Simulation summary

Task: estimate the PET-OMat-S (machine-learned potential) result for orthorhombic Nb₃VCr₂Co₂ intermetallic [Cmcm].
Answer: volume 14.1 Å³/atom

Task: estimate the TASK result for orthorhombic Pb₂Ge₂SSe₃ [Cmmm] (remark: doubtful: the gap is so narrow that the bands may be inverted).
Answer: hole mass (harmonic mean over directions) 0.112 m_e

Q: What does DFT (r2SCAN) give for rhombohedral Nb₇Ni intermetallic [R-3m] (+1% uniaxial strain along [11-20])?
A: The mean transverse strain is -0.354 %.

Q: What does BLYP give for trigonal sodium indium hafnium fluoride NaInHfF₆ [P312] (+3% biaxial strain in the (10-10) plane)?
A: The volume is 20.5 Å³/atom.